Lu2RuCu3Si4 [P-4m2] by r2SCAN meta-GGA -> net magnetic moment 0.0 μB/atom
LiCuZrTe3 [Pnma] by B3LYP -> theoretical least direct gap 1.10 eV, theoretical band gap with spin-orbit coupling 0.96 eV, density 5.12 g/cm³, energy above competing phases 29 meV/atom
Zn3TeS2 [Fdd2] by derived from AMSET without the carriers' screening of phonons (r2SCAN's bands fitted to HSE06's, with spin-orbit coupling), and from the phonons' Boltzmann equation (r2SCAN+rVV10) -> peak figure of merit with electrons at 600 K for the lattice scaled from 300 K 0.050
LiCu2AsS4 [I-42m], temperature: 300 by HSE06 hybrid DFT -> lattice thermal conductivity along c at 300 K by the Boltzmann equation in HSE06 5.22 W/(m K)
Ti2Sn3O10 [Cmm2] by r2SCAN+rVV10, without spin-orbit coupling, over all directions -> mean electron effective mass 2.07 m_e
Ba8Pt3P [R-3m] by r2SCAN+rVV10, with independent particles -> film's extinction coefficient k at 193 nm 1.07, film's refractive index n at 193 nm 1.00, thickness for an optical density of 3 at 193 nm 104 nm
hexagonal YGaO3 [P63cm] by HSE06 hybrid DFT -> lattice thermal conductivity along a at 300 K by the Boltzmann equation in HSE06 8.75 W/(m K), lattice thermal conductivity along b at 300 K by the Boltzmann equation in HSE06 8.75 W/(m K), lattice thermal conductivity along c at 300 K by the Boltzmann equation in HSE06 13.48 W/(m K), free path beyond which half of the heat is carried at 300 K by the Boltzmann equation in HSE06 89.9 nm, mean lattice thermal conductivity with one isotope of each element at 300 K by the Boltzmann equation in HSE06 10.43 W/(m K), share of the heat-carrying phonons' scattering that is by four-phonon collisions at 300 K by the Boltzmann equation in HSE06 4.0 %
Rb2Cu2SnTe4 [Fmm2] by Boltzmann equation in the hybrid HSE06 -> share of the lattice thermal conductivity that is tunnelling between modes at 300 K by the Boltzmann equation in HSE06 19.98 %, ratio of the best direction's lattice thermal conductivity to the worst's at 300 K by the Boltzmann equation in HSE06 3.05, lattice thermal conductivity in its worst direction at 300 K by the Boltzmann equation in HSE06 0.29 W/(m K), mean width of the phonons, as a share of their frequency, in HSE06 at 300 K 7.9 %, mean lattice thermal conductivity in HSE06 at 300 K 0.605 W/(m K)
Hf2Si [I4/mcm] by phonons alone in PBEsol, at 300 K -> mean free path of electrons at 300 K 9.4 nm
RbLaSe4 [P4/nbm] by perturbation theory for the dielectric response (r2SCAN) -> electronic permittivity behind the polarons 6.10
LiTi2S4 [C2/m] by r2SCAN+rVV10 -> bulk modulus 54 GPa
CaLa2Se4 [I-42d] by r2SCAN+rVV10 -> lattice thermal conductivity along a at 300 K by the Boltzmann equation in r2SCAN 1.49 W/(m K), lattice thermal conductivity along b at 300 K by the Boltzmann equation in r2SCAN 1.49 W/(m K), lattice thermal conductivity along c at 300 K by the Boltzmann equation in r2SCAN 1.53 W/(m K), free path beyond which half of the heat is carried at 300 K by the Boltzmann equation in r2SCAN 12.9 nm, mean lattice thermal conductivity with one isotope of each element at 300 K by the Boltzmann equation in r2SCAN 1.52 W/(m K), share of the heat-carrying phonons' scattering that is by four-phonon collisions at 300 K by the Boltzmann equation in r2SCAN 9.0 %